| compound | space group | case | functional | remark | result |
|---|---|---|---|---|---|
| amorphous-phase InGaZnO₄ | - | O atom (bonded to 1 In, 1 Ga and 2 Zn; 3.27 Å from the defect) at interstitial H (charge -1; as H on metal; nearest metals Zn at 1.6 Å, Ga at 1.9 Å, Zn at 2.7 Å, Zn at 3.0 Å and Zn at 3.6 Å) | HSE06 on r2SCAN geometries | such values missed their lab check; a learned potential made the glass; usually not the lowest form at this charge | ¹⁷O quadrupole coupling constant (C_Q) -3.05 MHz |
| diamond cubic Si | Fd-3m | Ge on Si's site next to interstitial Fe, charge +1, spin 3/2, about Cs symmetry, nucleus: Si with 4 Si at 2.35 to 2.39 Å and 1 Fe at 2.78 Å, 2.78 Å from the atom with the most spin, mean of 2 alike | PBEsol on HSE06 geometries | - | spin density integrated over the atom's Voronoi cell -0.004 electrons |
| OH-terminated amorphous SiO₂ (4.1 OH nm⁻²) | - | band of the bend of OH bonded to Si (mixed with the Si-O stretch of OH bonded to Si; motion of the slab's own bonds; one mode per cell) at the reacting site before the step O-H* + SiMe3(OEt) → O-SiMe3* + EtOH, cell area 1.5 nm² | r2SCAN+rVV10 | one small patch, and a learned potential made the glass; less sure, as it couples to atoms that were held | proportion of the band due to the named motion 60 % |
| Zn impurity at the bcc-Mo Σ13(431)[1̄11] STGB | - | solute coverage of one atom per 1.01 nm² | RPBE | the same calculation in r2SCAN missed its lab check | solute segregation energy to the lowest-energy site from a substitutional site in bulk Mo (negative if bound) -0.33 eV |
| bare NiAl(110) surface | - | C atom (bonded to O and Cr, and to Ni of the surface; one of 2 alike) of intact adsorbed Cr(CO)6, areal coverage of 1.08 per square nanometer | RPBE ΔSCF on r2SCAN+rVV10 geometries | its lab check passed, but had no case like this; at best metastable, as a reacted form is lower | C 1s binding energy (referenced to the Fermi level, calibrated to one measured line) 285.40 eV |
| clean (0001) surface of ruthenium | - | reaction Ru(C6H6)(chd) → Ru(chd)* + C6H6* (Ru(C6H6)(chd) = (benzene)(1,3-cyclohexadiene)ruthenium) at a full inhibitor layer of acetic acid (bound by AcOH → C2H3O2* + ½ H2; 7.6 per nm²), 1.57 nm² supercell | r2SCAN+rVV10 | not checked against measurements; a structure isn't fully relaxed; a surface atom is drawn up, over an unknown barrier; the top may be a constrained point on the way into the layer | transition-state energy relative to the separated reactants 5.89 eV; ΔE_TS, inhibited minus uninhibited surface, each at its best site 8.99 eV |
| a-Al₂O₃ with a surface OH coverage of 7.2 per nm² | - | reaction [C5H7O2]* + Mo(C6H6)2 → [C5H7O2]Mo(C6H6)* + C6H6 at a full inhibitor layer of acetylacetone (enol) (bound by Hacac + OH* → C5H7O2* + H2O; 3.6 per nm²), less one molecule per cell,, 1.11 nm² supercell, gas pressure 10 Pa | transition-state theory on rev-vdW-DF2//r2SCAN+rVV10 | not checked against measurements; a lower path may exist; a structure isn't fully relaxed; an unconfirmed saddle; one patch of a glass that a learned potential made; the slab has a lower form; with estimated vibrations | log10 of the reactive sticking coefficient at 250 °C -21.5 |
| layered hexagonal (held flat) GaN with Sc on 25% of the cation sites | - | clamped to the wurtzite phase's (0001) plane at -3% biaxial strain, one quasi-random Ga36Sc12N48 cell | GGA-PBEsol | not checked against measurements | a-axis lattice parameter 3.170 Å; c-axis length 5.521 Å |
| a-HfO₂ with a surface OH coverage of 6.7 per nm² | - | reaction Hf(NMe2)4 → HfC8H24N4(H)* (in which the surface's O-H bond parts, with what it took from the surface in brackets; Hf(NMe2)4 = tetrakis(dimethylamido)hafnium) at a full inhibitor layer of trimethoxy(propyl)silane (bound by Si(nPr)(OMe)3 + H* → SiC5H13O2* + CH4O; 2.5 per nm²), 1.19 nm² supercell, gas pressure 10 Pa | transition-state theory on ωB97M-V//r2SCAN+rVV10 | not checked against measurements; an unconfirmed saddle; one patch of a glass that a learned potential made; the product can fall back, so it assumes a further step that takes 1 s; with estimated vibrations | lg(r_net / s⁻¹) per site, competing pathways excluded, T = 150 °C -19.0; lg(r_net / s⁻¹) per site, competing pathways excluded, T = 250 °C -19.3; lg(r_net / s⁻¹) per site, competing pathways excluded, T = 350 °C -19.6 |
| the gas-phase dissociative electron attachment e⁻ + AlMe3(NCMe) → AlMe3⁻ + MeCN | - | NCMe: acetonitrile | PBE0-D3(BJ)//ωB97X-D3(BJ) | not checked against measurements | thermochemical reaction threshold ΔE(0 K) 0.74 eV |
| a-In–Ga–Zn–O with cation ratio In:Ga:Zn = 5:1:3 | - | Zn atom (neighbours O at 1.93, 1.94 and 2.04 Å; H at 1.64 Å; nearest metal In at 2.75 Å; 1.64 Å from the defect) at an O vacancy holding one H (charge -1; as H on metal; the missing O was bonded to 3 In and 1 Zn; nearest metals In at 1.9 Å, Zn at 2.3 Å, In at 2.3 Å, In at 2.5 Å and In at 3.7 Å) | LAK ΔSCF on r2SCAN geometries | not checked against measurements; a learned potential made the glass; it may ionize in a larger cell; metals trap two of the electrons, and in HSE06 such forms are almost never as stable as charge +1; without the cell's charged background, about 0.2 eV higher per unit of positive charge | Zn 2p binding energy relative to the average for zinc in the defect-free film -0.66 eV |